Simulation summary

r²SCAN+rVV10 run on C8H5CuN7O2 (space group P-1, No. 2) finished: modulus of rigidity (G) = 8.7 GPa, tensile modulus = 22.9 GPa, transverse contraction ratio = 0.32, crystallographic density Dx = 1.97 g/cc, incompressibility K = 14.7 GPa, universal anisotropy index A^U = 5.9
r²SCAN+rVV10 run on SrAuAs (space group P-6m2, No. 187) finished: modulus of rigidity (G) = 36.9 GPa, tensile modulus = 93.4 GPa, transverse contraction ratio = 0.26, crystallographic density Dx = 8.16 g/cc, incompressibility K = 61.8 GPa, universal anisotropy index A^U = 0.43
r²SCAN+U run on Zn2Cr3O8 (space group P-1, No. 2) finished: modulus of rigidity (G) = 57.6 GPa, tensile modulus = 154 GPa, transverse contraction ratio = 0.34, crystallographic density Dx = 5.01 g/cc, incompressibility K = 156 GPa, universal anisotropy index A^U = 2.2
r²SCAN+rVV10 run on C24H20N4O4 (space group P-1, No. 2) finished: modulus of rigidity (G) = 6.6 GPa, tensile modulus = 17.5 GPa, transverse contraction ratio = 0.33, crystallographic density Dx = 1.49 g/cc, incompressibility K = 13.9 GPa, universal anisotropy index A^U = 5.1
r²SCAN+rVV10 run on CsAgO (space group I4/mmm) finished: modulus of rigidity (G) = 9.8 GPa, tensile modulus = 26.2 GPa, transverse contraction ratio = 0.34, crystallographic density Dx = 5.42 g/cc, incompressibility K = 26.5 GPa, universal anisotropy index A^U = 1.3; vs measured: CsAgO (KAgO type, I-4): density 5.26 g/cm³ (X-ray density)
r²SCAN run on LaAg5Al7 (space group Imm2, No. 44) finished: modulus of rigidity (G) = 55.3 GPa, tensile modulus = 140 GPa, transverse contraction ratio = 0.26, crystallographic density Dx = 6.17 g/cc, incompressibility K = 97.9 GPa, universal anisotropy index A^U = 0.03
r²SCAN run on SrIrZnSn (space group R3m, No. 160) finished: modulus of rigidity (G) = 29.7 GPa, tensile modulus = 77.9 GPa, transverse contraction ratio = 0.31, crystallographic density Dx = 7.98 g/cc, incompressibility K = 65.4 GPa, universal anisotropy index A^U = 0.94
r²SCAN run on Zr8Ru3Zn (space group P4/mmm, No. 123) finished: modulus of rigidity (G) = 60.1 GPa, tensile modulus = 156 GPa, transverse contraction ratio = 0.30, crystallographic density Dx = 7.83 g/cc, incompressibility K = 130 GPa, universal anisotropy index A^U = 0.28
r²SCAN run on La2IrPt3Si4 (space group P-4m2) finished: modulus of rigidity (G) = 57.0 GPa, tensile modulus = 152 GPa, transverse contraction ratio = 0.34, crystallographic density Dx = 10.8 g/cc, incompressibility K = 155 GPa, universal anisotropy index A^U = 1.8
r²SCAN+rVV10 run on Zr3GeTe3 (space group I4132) finished: modulus of rigidity (G) = 46.4 GPa, tensile modulus = 114 GPa, transverse contraction ratio = 0.23, crystallographic density Dx = 6.74 g/cc, incompressibility K = 68.9 GPa, universal anisotropy index A^U = 0.74
r²SCAN+rVV10 run on ordered LaTe0.2S0.8 (space group Immm, No. 71) finished: modulus of rigidity (G) = 38.2 GPa, tensile modulus = 98.7 GPa, transverse contraction ratio = 0.29, crystallographic density Dx = 5.86 g/cc, incompressibility K = 79.5 GPa, universal anisotropy index A^U = 2.9
r²SCAN run on SrLaRhO4 (space group I4mm, No. 107) finished: modulus of rigidity (G) = 68.6 GPa, tensile modulus = 180 GPa, transverse contraction ratio = 0.31, crystallographic density Dx = 6.72 g/cc, incompressibility K = 157 GPa, universal anisotropy index A^U = 1.4
r²SCAN run on rhombohedral Ca3SiO5 finished: modulus of rigidity (G) = 54.2 GPa, tensile modulus = 139 GPa, transverse contraction ratio = 0.29, crystallographic density Dx = 3.09 g/cc, incompressibility K = 108 GPa, universal anisotropy index A^U = 0.11; vs measured: density 3.224 g/cm³ (hexagonal); Ca3SiO5 (phase not stated): Young's modulus 135 GPa
r²SCAN run on Rh3Ga5 (space group P-1, No. 2) finished: modulus of rigidity (G) = 62.5 GPa, tensile modulus = 165 GPa, transverse contraction ratio = 0.32, crystallographic density Dx = 9.12 g/cc, incompressibility K = 152 GPa, universal anisotropy index A^U = 0.39
r²SCAN run on Sr2PtCuAl4 (space group Amm2, No. 38) finished: modulus of rigidity (G) = 39.4 GPa, tensile modulus = 96.6 GPa, transverse contraction ratio = 0.23, crystallographic density Dx = 5.12 g/cc, incompressibility K = 57.1 GPa, universal anisotropy index A^U = 0.59
r²SCAN run on Sc2SnAs (space group Cmcm, No. 63) finished: modulus of rigidity (G) = 46.8 GPa, tensile modulus = 118 GPa, transverse contraction ratio = 0.26, crystallographic density Dx = 5.28 g/cc, incompressibility K = 80.7 GPa, universal anisotropy index A^U = 0.81
r²SCAN run on Pd3Zn3Si (space group R-3m) finished: modulus of rigidity (G) = 36.3 GPa, tensile modulus = 100 GPa, transverse contraction ratio = 0.38, crystallographic density Dx = 8.51 g/cc, incompressibility K = 142 GPa, universal anisotropy index A^U = 6.6
r²SCAN run on ordered MgSe0.5S0.5 (space group I-42d, No. 122) finished: modulus of rigidity (G) = 19.4 GPa, tensile modulus = 51.9 GPa, transverse contraction ratio = 0.34, crystallographic density Dx = 2.71 g/cc, incompressibility K = 54.6 GPa, universal anisotropy index A^U = 1.3
r²SCAN run on Sr4Ca3Mg (space group P4/mmm, No. 123) finished: modulus of rigidity (G) = 8.2 GPa, tensile modulus = 20.8 GPa, transverse contraction ratio = 0.28, crystallographic density Dx = 2.20 g/cc, incompressibility K = 15.6 GPa, universal anisotropy index A^U = 2.0
r²SCAN run on Mn3Pd12Ag (space group P4/mmm, No. 123) finished: modulus of rigidity (G) = 53.0 GPa, tensile modulus = 143 GPa, transverse contraction ratio = 0.35, crystallographic density Dx = 10.7 g/cc, incompressibility K = 161 GPa, universal anisotropy index A^U = 1.3
r²SCAN run on CrB-type YSi (space group Cmcm) finished: modulus of rigidity (G) = 70.0 GPa, tensile modulus = 168 GPa, transverse contraction ratio = 0.20, crystallographic density Dx = 4.47 g/cc, incompressibility K = 93.4 GPa, universal anisotropy index A^U = 0.39; vs measured: density 4.53 g/cm³ (X-ray)
r²SCAN run on SrPt3Ga4 (space group P4/mmm) finished: modulus of rigidity (G) = 23.9 GPa, tensile modulus = 66.9 GPa, transverse contraction ratio = 0.40, crystallographic density Dx = 10.3 g/cc, incompressibility K = 109 GPa, universal anisotropy index A^U = 0.68
r²SCAN run on Ni3PtN (space group Pm-3m, No. 221) finished: modulus of rigidity (G) = 81.4 GPa, tensile modulus = 219 GPa, transverse contraction ratio = 0.35, crystallographic density Dx = 11.9 g/cc, incompressibility K = 238 GPa, universal anisotropy index A^U = 0.32
r²SCAN run on NaLi2AsO4 (space group Pmn21, No. 31) finished: modulus of rigidity (G) = 32.8 GPa, tensile modulus = 83.6 GPa, transverse contraction ratio = 0.27, crystallographic density Dx = 3.21 g/cc, incompressibility K = 57.2 GPa, universal anisotropy index A^U = 1.2
r²SCAN run on Ba2ZnUO6 (space group Fm-3m, No. 225) finished: modulus of rigidity (G) = 50.5 GPa, tensile modulus = 133 GPa, transverse contraction ratio = 0.32, crystallographic density Dx = 7.56 g/cc, incompressibility K = 122 GPa, universal anisotropy index A^U = 0.33
r²SCAN run on Sr2PdSi3 (space group P6/mmm, No. 191) finished: modulus of rigidity (G) = 44.7 GPa, tensile modulus = 110 GPa, transverse contraction ratio = 0.23, crystallographic density Dx = 4.39 g/cc, incompressibility K = 65.7 GPa, universal anisotropy index A^U = 0.41
r²SCAN run on Ba3O2S (space group P-3m1, No. 164) finished: modulus of rigidity (G) = 29.7 GPa, tensile modulus = 76.8 GPa, transverse contraction ratio = 0.29, crystallographic density Dx = 5.33 g/cc, incompressibility K = 61.3 GPa, universal anisotropy index A^U = 0.16
r²SCAN run on YSc5N6 (space group C2/m) finished: modulus of rigidity (G) = 156 GPa, tensile modulus = 373 GPa, transverse contraction ratio = 0.19, crystallographic density Dx = 4.61 g/cc, incompressibility K = 203 GPa, universal anisotropy index A^U = 0.03
r²SCAN+U run on Sr2FeGaO5 (space group Cmc21, No. 36) finished: modulus of rigidity (G) = 50.5 GPa, tensile modulus = 130 GPa, transverse contraction ratio = 0.29, crystallographic density Dx = 5.34 g/cc, incompressibility K = 100 GPa, universal anisotropy index A^U = 1.3
r²SCAN run on Ba2Zn5Al3 (space group P-4m2, No. 115) finished: modulus of rigidity (G) = 24.6 GPa, tensile modulus = 63.6 GPa, transverse contraction ratio = 0.29, crystallographic density Dx = 5.05 g/cc, incompressibility K = 50.6 GPa, universal anisotropy index A^U = 1.1
r²SCAN run on Y3GeS2 (space group Immm, No. 71) finished: modulus of rigidity (G) = 58.1 GPa, tensile modulus = 142 GPa, transverse contraction ratio = 0.22, crystallographic density Dx = 4.91 g/cc, incompressibility K = 84.5 GPa, universal anisotropy index A^U = 0.60
r²SCAN+rVV10 run on BiCdO2Cl (space group P21/m, No. 11) finished: modulus of rigidity (G) = 20.8 GPa, tensile modulus = 55.8 GPa, transverse contraction ratio = 0.34, crystallographic density Dx = 6.97 g/cc, incompressibility K = 51.9 GPa, universal anisotropy index A^U = 3.8